low-cristobalite SiO<sub>2</sub>(101) (single-silanol coverage: 4.9 nm⁻²), band of the O-H stretch of weakly hydrogen-bonded OH bonded to Si (the higher in wavenumber of 2 such; one mode per cell) at the reacting site before the step Hf-O-H* + AlMe3 → Hf-O-AlMe2* + CH4 (earlier: HfCl4 binds at O-H and loses Cl as HCl, then H2O replaces the grafted group's Cl with OH, releasing HCl (three times)), 1.6 nm² cell | r²SCAN+rVV10 | mean internuclear distance r of the bonds taking part in the stretch 0.964 Å | Cartesian IFC between the bonded atoms in the bond direction 49.1 eV/Å² | H···O hydrogen-bond length 2.57 Å
isolated Hf adatom on Ni(111) at an A step (square microfacet) | transition-state theory on r²SCAN+rVV10 with RPBE's prefactor (remark: this method missed its lab check on barriers) | Γ<sub>edge</sub> per path for hops along the step foot at 25 °C 7.3e+08 s⁻¹ | Γ<sub>edge</sub> per path for hops along the step foot at 100 °C 3.6e+09 s⁻¹ | Γ<sub>edge</sub> per path for hops along the step foot at 250 °C 2.1e+10 s⁻¹ | Γ<sub>edge</sub> per path for hops along the step foot at 400 °C 5.8e+10 s⁻¹
reaction of SiH(SiH<sub>3</sub>)F-SiH<sub>3</sub> (a silicon cluster model) with H<sub>3</sub>O⁺ in water that hydrolyzes the Si–Si bond, 3 further explicit waters, etchant at 1 mol/L, an alternative to the lowest path found, direct path with no adduct | LC-ωPBE-D3(BJ)/SMD//B3LYP-D4 (remark: this method missed its lab check; probably too high, as the hydronium must stay beside the bond) | free energy of activation ΔG<sub>act</sub> (25 °C, max. rise from reactants or any prior minimum) 172.4 kJ/mol
α-quartz GeO2 [P3121], F on O's site next to a vacancy of Ge, charge -3 | DFT-r2SCAN (remark: such values missed their lab check; an unsure alignment) | ΔE<sub>B</sub>(O 1s) relative to the perfect crystal (initial state, mean of 2 atoms 2.6 Å from the defect centre) -2.66 eV | O 1s binding energy shift relative to defect-free bulk in the initial-state approximation (single atom 3.0 Å from the defect centre) -2.55 eV | Ge 2p binding energy shift relative to defect-free bulk in the initial-state approximation (single atom 3.3 Å from the defect centre) -1.78 eV | germanium 2p initial-state core-level shift (CLS) in binding energy with respect to the pristine crystal, for the one atom with the lower value among 2 inequivalent types 3.4 Å from the center of the defect -2.00 eV | Ge 2p BE shift vs. defect-free bulk in the initial-state approximation (single atom 3.4 Å from the defect centre, higher-valued of 2 environments at this distance) -1.04 eV | O 1s binding energy shift relative to defect-free bulk in the initial-state approximation (single atom 3.7 Å from the defect centre) -1.19 eV
zinc-blende GaAs [F-43m], Si<sub>As</sub>-Vac<sub>Ga</sub>, charge -1, spin 1/2, about Cs symmetry, nucleus: Ga with 4 As at 2.45 to 2.47 Å, 2.46 Å from the atom with the most spin | DFT-HSE06 (remark: this charge is never the stable one; the isotropic part lacks core polarization) | isotropic hf interaction constant a of ⁶⁹Ga -48.1 MHz | dipolar hyperfine coupling T(⁶⁹Ga) (A∥ = A<sub>iso</sub> + 2T) 2.76 MHz
TiRu [Pm-3m], lanthanum diffusion by exchange with a vacancy, on Ti's site, paired with a vacancy of Ti | DFT-r2SCAN | Q<sub>Bader</sub>(La), lowest-energy state 0.95 e | La magnetic moment in the lowest-energy configuration 0 μ_B | ΔV<sub>rel</sub> (ground state) 7.4 Å³ | shortest La–Ru interatomic distance in the most stable configuration 2.67 Å | shortest La–Ti interatomic distance in the most stable configuration 3.17 Å
amorphous Ga-Zn-O with Ga:Zn = 1:1, O atom (bonded to 4 Zn at 1.94 to 2.01 Å), defect-free, quenched sample 4 | HSE06 on r²SCAN geometries (remark: such values missed their lab check; a learned potential made the glass) | oxygen-17 quadrupolar coupling C_Q 2.74 MHz
Ru<sub>30</sub>W<sub>45</sub>C<sub>25</sub> in the amorphous state, melt-quenched | DFT-PBEsol (remark: a learned potential made the glass) | mass density ρ 15.1 g cm⁻³
RuCp2 adsorbed on Al-terminated RuAl(100) precovered with 16.1 H per nm², 1.61 nm² cell | rev-vdW-DF2 (remark: this method missed its lab check on clean surfaces; it binds differently on the clean surface) | coverage-induced change in adsorption energy from the clean surface (positive if weaker) -1.15 eV
amorphous Ga-Zn-O with Ga:Zn = 1:2, O atom (bonded to 1 Ga and 2 Zn; 2.96 Å from the defect) at an O vacancy holding one H (charge -1; as H on metal; the missing O was bonded to 1 Ga and 3 Zn; nearest metals Zn at 1.8 Å, Zn at 1.9 Å, Zn at 1.9 Å, Ga at 2.3 Å and Zn at 3.2 Å) | DFT-r2SCAN (remark: such values missed their lab check; a learned potential made the glass; metals trap two of the electrons, and in HSE06 such forms are almost never as stable as charge +1) | oxygen-17 quadrupolar coupling C_Q 5.02 MHz | EFG asymmetry parameter η 0.44
MoTe<sub>2</sub> (2H polytype, P63/mmc) containing 2.6×10²⁰ Re atoms per cm³ on 2% of its Mo lattice sites, bulk layered crystal, periodic array of neutral dopants, at the undoped r2SCAN+rVV10 lattice, site symmetry mm2, no spin-orbit coupling | TASK on r²SCAN+rVV10 geometries (remark: not checked against measurements; another form is close in energy, and other methods may prefer it; one dopant per cell can't show mixed charge states) | number of delocalized host-band carriers per dopant atom 0.00
non-crystalline In–Ga–Zn oxide with [In]:[Ga]:[Zn] = 1:3:2, O atom (bonded to 1 Ga and 2 Zn; to 1 In, 1 Ga and 2 Zn without the defect; 2.73 Å from the defect) at an O vacancy with one H 2.2 Å away (charge -1; as H on metal; the missing O was bonded to 3 Ga; the metals nearest to the vacant site are Ga at 1.6 Å, Ga at 1.6 Å, Ga at 2.5 Å, Ga at 3.2 Å and Ga at 3.3 Å) | DFT-r2SCAN (remark: such values missed their lab check; a learned potential made the glass; metals trap two of the electrons, and in HSE06 such forms are almost never as stable as charge +1) | oxygen-17 quadrupolar coupling C_Q -2.52 MHz | EFG asymmetry parameter η 0.33